With r2SCAN-D4//ωB97X-D3(BJ), we obtain for the gas-phase dissociative ionization e⁻ + IrO2F2 → IrOF2 + O⁺ + 2 e⁻ (remark: not checked against measurements) a thermodynamic threshold energy at 0 K of 17.42 eV. Calculations on the gas-phase DEA reaction e⁻ + PbH → Pb + H⁻ with ωB97M-V//ωB97X-D3(BJ) (remark: not checked against measurements; an atom's spin-orbit lowering may be too small) yield a thermodynamic threshold energy at 0 K of 1.22 eV. Calculations on the gas-phase dissociative electron attachment e⁻ + Si(nBu)Cl2 → Si(nBu)Cl⁻ + Cl with PBE0-D3(BJ)//ωB97X-D3(BJ) (remark: not checked against measurements) yield a thermodynamic threshold energy at 0 K of 2.56 eV. With PBE0-D3(BJ)//ωB97X-D3(BJ), we obtain for the Si⁻ + Br channel of DEA to gaseous SiBr (remark: not checked against measurements) a thermodynamic threshold energy at 0 K of 2.36 eV. With CCSD(T)//ωB97X-D3(BJ), we obtain for dissociative electron capture by gaseous V(NH<sub>2</sub>)<sub>2</sub> to form the V(NH<sub>2</sub>)⁻ anion and neutral NH<sub>2</sub> (remark: not checked against measurements) a thermodynamic threshold energy at 0 K of 3.17 eV. Calculations on the SeI<sub>3</sub> + I⁺ + 2e⁻ channel in the electron ionization of gas-phase SeI<sub>4</sub> with B2GP-PLYP-D3(BJ)//ωB97X-D3(BJ) (remark: not checked against measurements) yield a thermodynamic threshold energy at 0 K of 10.97 eV. Calculations on the gas-phase dissociative ionization e⁻ + SiEt2Cl → SiEt2 + Cl⁺ + 2 e⁻ with CCSD(T)//ωB97X-D3(BJ) (remark: not checked against measurements) yield a thermodynamic threshold energy at 0 K of 16.64 eV. Calculations on e + GeBrI<sub>3</sub> → Br + GeI<sub>3</sub>+ + 2e (dissociative ionization, gas phase) with CCSD(T)//ωB97X-D3(BJ) (remark: not checked against measurements) yield a thermodynamic threshold energy at 0 K of 10.47 eV. Calculations on e + SiF(OH)<sub>2</sub> → F + Si(OH)<sub>2</sub>+ + 2e (dissociative ionization, gas phase) with CCSD(T)//ωB97X-D3(BJ) (remark: not checked against measurements) yield a thermodynamic threshold energy at 0 K of 13.68 eV. With B2GP-PLYP-D3(BJ)//ωB97X-D3(BJ), we obtain for the gas-phase dissociative electron attachment e⁻ + PH2(NH2) → PH2 + NH2⁻ (remark: not checked against measurements) a thermodynamic threshold energy at 0 K of 2.49 eV. Calculations on the reaction SiH<sub>3</sub>OO(g) + e⁻ → SiH<sub>3</sub>O(g) + O⁻(g) (parent molecule: silylperoxyl radical) with CCSD(T)//ωB97X-D3(BJ) (remark: not checked against measurements) yield a thermodynamic threshold energy at 0 K of 1.20 eV. With PBE0-D3(BJ)//ωB97X-D3(BJ), we obtain for the SiF + O⁺ + 2e⁻ channel in the electron ionization of gas-phase SiOF (remark: not checked against measurements) a thermodynamic threshold energy at 0 K of 19.38 eV. With PBE0-D3(BJ)//ωB97X-D3(BJ), we obtain for the gas-phase dissociative ionization e⁻ + Ge(tBu)Cl3 → Ge(tBu)Cl2⁺ + Cl + 2 e⁻ (remark: not checked against measurements) a thermodynamic threshold energy at 0 K of 11.28 eV. With B2GP-PLYP-D3(BJ)//ωB97X-D3(BJ), we obtain for the reaction YH<sub>2</sub>(OH)(g) + e⁻ → YH(OH)(g) + H⁻(g) (remark: not checked against measurements) a thermodynamic threshold energy at 0 K of 2.40 eV. With B2GP-PLYP-D3(BJ)//ωB97X-D3(BJ), we obtain for e + BCl<sub>2</sub>I → Cl + BClI+ + 2e (dissociative ionization, gas phase) (remark: not checked against measurements) a thermodynamic threshold energy at 0 K of 11.90 eV. With PBE0-D3(BJ)//ωB97X-D3(BJ), we obtain for the gas-phase dissociative ionization e⁻ + SiHMe2Cl → SiMe2Cl⁺ + H + 2 e⁻ (remark: not checked against measurements) a thermodynamic threshold energy at 0 K of 10.51 eV. With B2GP-PLYP-D3(BJ)//ωB97X-D3(BJ), we obtain for the gas-phase dissociative ionization e⁻ + CHCl2Br → CCl2Br⁺ + H + 2 e⁻ (remark: this method's mean absolute error is over its lab check's limit) a thermodynamic threshold energy at 0 K of 11.77 eV. With r2SCAN-D4//ωB97X-D3(BJ), we obtain for the CFI + H⁺ + 2e⁻ channel in the electron ionization of gas-phase CHFI (remark: not checked against measurements) a thermodynamic threshold energy at 0 K of 17.06 eV. Calculations on the gas-phase dissociative electron attachment e⁻ + HfBr(NMe2)3 → Hf(NMe2)3⁻ + Br with B2GP-PLYP-D3(BJ)//ωB97X-D3(BJ) (remark: not checked against measurements) yield a thermodynamic threshold energy at 0 K of 4.91 eV. Calculations on the electron-induced dipolar dissociation of gaseous Rh(O)H into H⁻ and RhO⁺ with CCSD(T)//ωB97X-D3(BJ) (remark: not checked against measurements; some of this molecule's thresholds have a large triples correction) yield a thermodynamic threshold energy at 0 K of 10.52 eV. With B2GP-PLYP-D3(BJ)//ωB97X-D3(BJ), we obtain for the gas-phase dissociative electron attachment e⁻ + SiCl3(Me-amd) → SiCl2(Me-amd) + Cl⁻ (Me-amd: N,N'-dimethylacetamidinato) (remark: not checked against measurements) a thermodynamic threshold energy at 0 K of 1.07 eV. With PBE0-D3(BJ)//ωB97X-D3(BJ), we obtain for the gas-phase ion-pair formation e⁻ + Ni(CO)3(SMe2) → Ni(CO)3⁻ + Me2S⁺ + e⁻ (remark: not checked against measurements) a thermodynamic threshold energy at 0 K of 8.08 eV. With B2GP-PLYP-D3(BJ)//ωB97X-D3(BJ), we obtain for the gas-phase dissociative ionization e⁻ + InMe2 → InMe⁺ + CH3 + 2 e⁻ (remark: not checked against measurements) a thermodynamic threshold energy at 0 K of 8.32 eV. With B2GP-PLYP-D3(BJ)//ωB97X-D3(BJ), we obtain for the electron-induced dipolar dissociation of gaseous SiHClBrI into I⁻ and SiHClBr⁺ (remark: not checked against measurements) a thermodynamic threshold energy at 0 K of 7.84 eV.